Computed values

Compound; Space group; Method; net magnetization [μB per atom]
cubic YGd3O6; Ia-3, cubic; HSE06; 0.00
tetragonal Cu3AsO4; I-42m, tetragonal; r2SCAN; 0.00